Simulation summary

According to DFT-PBEsol, TaWAu8 (Cmmm) has a θD^el of 210.1 K.
At the DFT-PBEsol level, ordered Cd0.25Zn0.75S0.75Se0.25 (R3m) shows a θD^el of 289.9 K.
According to DFT-PBEsol, TiGaAl2 (I4/mmm) has a θD^el of 576.3 K.
At the SevenNet-l3i5 (machine-learned potential) level, GdLaON (P2/m) shows a θD^el of 358.9 K.
According to DFT-PBEsol, ordered Cd0.8Zn0.2S0.8Te0.2 (I-4m2) has a θD^el of 214.8 K.
According to DFT-PBEsol, Zn6SeTe5 (P3m1) has a θD^el of 228.0 K.
According to hybrid DFT (HSE06), BaPdInAl (R3m) has a θD^el of 207.4 K.
At the hybrid DFT (HSE06) level, NiRh2 (I4/mmm) shows a θD^el of 494.2 K.